First-principles data

Formula, Symmetry, System, Method, Incompressibility [GPa]
LiHfPd2, Fm-3m, cell parameters taken from MgHfPd2, HSE06 hybrid DFT, 92
Pb2MgSi2O7, P-421m, -, GGA-PBEsol, 78